Simulation summary

r2SCAN+rVV10 predicts that a shorted TiN/KNbO₃/TiN ferroelectric capacitor (tetragonal P4mm film, all layers (001)-oriented) (16 cation planes thick, ending in NbO2 below and KO above, rock-salt TiN strained to fit the film, started as one domain, polarized toward the top interface, polarity named as it started, planes counted from the interface that the polarization points away from) (remark: not checked against measurements; the electrode is strained by up to 6.0%; the film split into two opposed domains, so its polarization and field are only means) has an out-of-plane polar cation-anion offset in cation plane 13 of -0.16 Å, an out-of-plane polar cation-anion offset in cation plane 14 of -0.14 Å, an out-of-plane polar cation-anion offset in cation plane 15 of -0.20 Å and an out-of-plane polar cation-anion offset in cation plane 16 of -0.41 Å.
r2SCAN+rVV10 predicts that a short-circuited Ir(001)/PbZr₀.₅Ti₀.₅O₃(001)/Ir(001) capacitor with a tetragonal P4mm film (16 cation planes thick, ending in (Zr,Ti)O2 below and PbO above, ordered alloy, fcc Ir strained to fit the film, abrupt single-domain model, polarized toward the top interface, planes counted from the interface that the polarization points away from) (remark: not checked against measurements) has an out-of-plane polar cation-anion offset in cation plane 13 of 0.37 Å, an out-of-plane polar cation-anion offset in cation plane 14 of 0.48 Å, an out-of-plane polar cation-anion offset in cation plane 15 of 0.37 Å and an out-of-plane polar cation-anion offset in cation plane 16 of 0.53 Å.